Calculated properties

ordered Hf0.5Zr0.5O2 (Pc), complex of tantalum on the hafnium site and a vacancy on the oxygen sublattice, polar orthorhombic phase, Hf and Zr in alternate (001) planes, charge +1, on the O site with 2 Hf at 2.13 to 2.25 Å and 2 Zr at 2.13 to 2.26 Å, atom: Ta with 6 O at 1.93 to 2.19 Å, part of the defect | r2SCAN ΔSCF (remark: such values missed their lab check, which had only other elements; the frozen core may make Ta's shifts 10 to 20% too large) | ΔEB(Ta 4f) relative to Ta_Hf (q = +1) -1.31 eV | Ta 4f BE shift due to initial-state effects, relative to the Ta-on-Hf defect at q = +1 -0.82 eV | Ta 4f XPS shift due to final-state effects (referenced to tantalum substituting for hafnium in the +1 charge state) -0.49 eV
monoclinic ZrO2 (P21/c), complex of tantalum on the zirconium site and interstitial hydrogen, charge 0, atom: Ta with 1 H at 1.75 Å and 7 O at 1.96 to 2.31 Å, part of the defect | HSE06 ΔSCF on r2SCAN geometries (remark: such values missed their lab check, which had only other elements; the frozen core may make Ta's shifts 10 to 20% too large) | ΔEB(Ta 4f) relative to Ta_Zr (q = +1) -1.13 eV
2H-MoS2 (P63/mmc), Cl on S's site next to Ta on Mo's site, 2H polytype, at the measured lattice, charge 0, atom: Ta with 5 S at 2.42 to 2.43 Å and 1 Cl at 2.50 Å, part of the defect | r2SCAN ΔSCF (remark: such values missed their lab check, which had only other elements; the frozen core may make Ta's shifts 10 to 20% too large) | ΔEB(Ta 4f) relative to Ta_Mo (q = -1) 0.68 eV | Ta 4f BE shift due to initial-state effects, relative to the Ta-on-Mo defect at q = -1 0.70 eV | Ta 4f XPS shift due to final-state effects (referenced to tantalum substituting for molybdenum in the -1 charge state) -0.02 eV